Calculated properties

monoclinic AlGaH2Si2Sr2 [Pm, no. 6] | PBEsol | formation energy referenced to the P3m1 phases of SrAlSiH and SrGaSiH: 1.976 meV/atom